orthorhombic Fe5 Pt1 (Cmmm) was studied in TM, where its density of states N(E) averaged over approximately EF ± 0.2 eV equals 0.569 states/eV per atom, its electron spin polarization in an energy window around EF equals -44.31 % and its largest local spin magnetic moment μ_spin equals 2.673 μB.

Within r2SCAN+SOC, tetragonal Ag1 Al2 Ba1 Si1 (I4mm) is found to have a density of states N(E) averaged over approximately EF ± 0.2 eV of 0.271 states/eV per atom.

Within LDA, rhombohedral H6 Pd1 Pt1 (R-3) is found to have a density of states N(E) averaged over approximately EF ± 0.2 eV of 0.132 states/eV per atom.

Within LAK, tetragonal Ga1 Pt2 Sr1 Ti1 (I-4m2) (-1.5% biaxial strain in the (001) plane) is found to have a density of states N(E) averaged over approximately EF ± 0.2 eV of 0.896 states/eV per atom, a strain energy per atom of 4.276 meV/atom and a ⟨σ∥⟩ (tension positive) of -2.183 GPa.

Within r2SCAN, orthorhombic Cu1 Mn5 (Cmmm) (remark: doubtful: the cell isn't fully relaxed) is found to have a density of states N(E) averaged over approximately EF ± 0.2 eV of 0.794 states/eV per atom, an electron spin polarization in an energy window around EF of -56.68 % and a largest local spin magnetic moment μ_spin of 3.804 μB.

NbV2Rh3 (P4/mmm) was studied in r2SCAN, where its density of states N(E) averaged over approximately EF ± 0.2 eV equals 0.982 states/eV per atom, its ħω_p (directional average) equals 6.516 eV, its basal-plane Drude plasma energy ħω_p equals 6.802 eV, its Drude plasma energy ħω_p along the c axis equals 5.903 eV, its bulk resistivity × MFP, directional mean equals 6.069 10⁻¹⁶ Ω m² and its bulk resistivity × MFP, basal plane equals 5.419 10⁻¹⁶ Ω m².

orthorhombic Al2 Ta3 Zr1 (Fmm2) was studied in WC, where its density of states N(E) averaged over approximately EF ± 0.2 eV equals 0.500 states/eV per atom.

monoclinic Ag1 Al1 F6 Rb1 (C2) was studied in HSE06, where its density of states N(E) averaged over approximately EF ± 0.2 eV equals 0.545 states/eV per atom.

Within r2SCAN, tetragonal Eu1 La1 Po2 (P4/mmm) (+0.75% shear strain between [001] and [100]) is found to have a density of states N(E) averaged over approximately EF ± 0.2 eV of 0.463 states/eV per atom, a Fermi-surface average of vF of 5.933 10⁵ m/s, an electron spin polarization in an energy window around EF of 8.75 %, a largest local spin magnetic moment μ_spin of 6.966 μB, a strain energy per atom of 0.086 meV/atom and a τ_shear of 0.099 GPa.

tetragonal Cu1 Ru2 Ta1 (I-4m2) was studied in LDA, where its density of states N(E) averaged over approximately EF ± 0.2 eV equals 1.238 states/eV per atom and its Fermi-surface average of vF equals 2.206 10⁵ m/s.

La3YO (Pm-3m) (at 0.5 GPa) was studied in AM05+SOC, where its density of states N(E) averaged over approximately EF ± 0.2 eV equals 0.881 states/eV per atom.

Within LDA, tetragonal Cu1 Ni1 Si2 Zr1 (I-4m2) is found to have a density of states N(E) averaged over approximately EF ± 0.2 eV of 0.269 states/eV per atom.

tetragonal Ge2 La1 Ni1 Ru1 (I-4m2) was studied in HSE12s, where its density of states N(E) averaged over approximately EF ± 0.2 eV equals 0.294 states/eV per atom, its Hill-averaged shear modulus GH equals 79.07 GPa, its Young's modulus (Voigt–Reuss–Hill average) equals 195.6 GPa, its elastic modulus C11 equals 236.1 GPa, its elastic modulus C12 equals 84.18 GPa and its elastic modulus C13 equals 83.96 GPa.

Within r2SCAN-L, tetragonal ordered PdIn0.5Al0.5 (P4/mmm) is found to have a density of states N(E) averaged over approximately EF ± 0.2 eV of 0.326 states/eV per atom and a Fermi-surface average of vF of 8.638 10⁵ m/s.

AgInGe2O6 (R3) was studied in r2SCAN, where its density of states N(E) averaged over approximately EF ± 0.2 eV equals 0.181 states/eV per atom.

Within LDA, tetragonal Cu3 Ti1 (I4/mmm) (on the lattice of TiAl3) is found to have a density of states N(E) averaged over approximately EF ± 0.2 eV of 1.093 states/eV per atom, a Fermi-surface average of vF of 2.241 10⁵ m/s and a largest local spin magnetic moment μ_spin of 0.058 μB.